First-principles data

Formula & Space group & System & Functional & Result \\
\hline
Cu2GeSSe2 & Cmc21 & +2.4% biaxial strain in the (010) plane, other dimensions held & DFT (PBEsol) & softest optical mode frequency at q = 0 (negative if unstable) 54.58 cm^-1 \\
HfPtCu$_2$ & P4/mmm, No. 123 & - & HSE12s & softest optical mode frequency at q = 0 (negative if unstable) 63.47 cm^-1 \\
Ba$_2$SrSb$_2$ & P$\bar{3}$m1, No. 164 & - & DFT (PBEsol) & softest optical mode frequency at q = 0 (negative if unstable) 59.01 cm^-1; average lattice thermal conductivity at 300 K 1.046 W m⁻¹ K⁻¹; in-plane (⊥ c) lattice thermal conductivity at 300 K 0.985 W m⁻¹ K⁻¹; κ$_L$,c(300 K) 1.167 W m⁻¹ K⁻¹; directionally averaged lattice thermal conductivity at 300 K without isotope scattering 1.047 W m⁻¹ K⁻¹ \\
Ti$_3$Ge$_5$As & C2, No. 5 & - & DFT (PBEsol) & softest optical mode frequency at q = 0 (negative if unstable) 103.7 cm^-1 \\
ordered Mg$_{0.2}$Cd$_{0.8}$Te & I$\bar{4}$m2, No. 119 & - & DFT (PBEsol) & softest optical mode frequency at q = 0 (negative if unstable) 28.54 cm^-1 \\
Cd1 O2 Sr1 & Pnma & - & r2SCAN meta-GGA & softest optical mode frequency at q = 0 (negative if unstable) 61.81 cm^-1 \\
ordered PbS$_{0.25}$Se$_{0.25}$Te$_{0.5}$ & P3m1 & - & r2SCAN meta-GGA & softest optical mode frequency at q = 0 (negative if unstable) 24.18 cm^-1 \\
Ti$_3$STe$_5$ & P3m1, No. 156 & - & r2SCAN+rVV10 & softest optical mode frequency at q = 0 (negative if unstable) 20.69 cm^-1 \\
Sb2Al3P5 & I-4m2 & at 3 GPa & HSE06 hybrid DFT & softest optical mode frequency at q = 0 (negative if unstable) -75.68 cm^-1 \\
Cd$_3$Zn$_3$S$_2$Te$_4$ & P3m1, No. 156 & [1$\bar{1}$00]–[0001] shear strain: +2.25% & r2SCAN meta-GGA & softest optical mode frequency at q = 0 (negative if unstable) 19.92 cm^-1 \\
AuPS2 & Cm & +0.8% uniaxial strain along [001] & PET-OMAD-S+D3(BJ) (machine-learned potential) & softest optical mode frequency at q = 0 (negative if unstable) 79.38 cm^-1 \\
TaNO & C2/m, No. 12 & - & DFT (PBEsol) & softest optical mode frequency at q = 0 (negative if unstable) 69.62 cm^-1; average lattice thermal conductivity at 300 K 7.969 W m⁻¹ K⁻¹; directionally averaged lattice thermal conductivity at 300 K without isotope scattering 7.971 W m⁻¹ K⁻¹ \\
Sr5CaMg2Ag4 & I4/mmm & on the lattice of BaSr5Mg2Ag4 & DFT (PBEsol) & softest optical mode frequency at q = 0 (negative if unstable) 34.68 cm^-1 \\
chalcopyrite copper indium diselenide & - & ε$_{biax}$ = +2.4% in the (110) plane, all other strains zero & r2SCAN meta-GGA & softest optical mode frequency at q = 0 (negative if unstable) 60.37 cm^-1 \\
W$_2$Rh & Fd$\bar{3}$m, No. 227 & - & HSE06 hybrid DFT & softest optical mode frequency at q = 0 (negative if unstable) 53.87 cm^-1 \\
Si$_2$Ge$_3$C & Imm2, No. 44 & ε$_{biax}$ = +1% in the (001) plane, all other strains zero & r2SCAN meta-GGA & softest optical mode frequency at q = 0 (negative if unstable) 109.0 cm^-1 \\